Computed values

formula	system	method	remark	avg. bond length (stretching bonds) [angstrom]
Si0.5Ge0.5(100) dimer row with OH on Si and H on Ge in every dimer, alternating side to side	band of the Hf-O stretch of O bonded to Hf and Si (mixed with the motion of the slab's own bonds; one mode per cell) at the reacting site after the step O-H* + Hf(NMe2)4 → O-Hf(NMe2)3* + HNMe2, 1.2 nm² surface cell	PBEsol	one random arrangement of the alloy; the product may have lower forms	1.988